Calculated properties

WC gives SrZn5 [F-43m, #216] an average DOS within approximately ±0.2 eV of the Fermi level of 0.366 states/eV per atom. r2SCAN predicts that Cu2SnSiP4 [I-4, #82] has an a of 5.380 Å, a lattice constant c of 10.67 Å, a mass per unit volume of 4.276 g cm⁻³ and a mean nearest-neighbour distance of 2.293 Å. r2SCAN predicts that AgAl3P2Te2 [P-4m2, #115] has an effective mass of electrons of 0.41 m_0. HSE06 gives AuInPd2 [P4mm] an average DOS within approximately ±0.2 eV of the Fermi level of 0.286 states/eV per atom.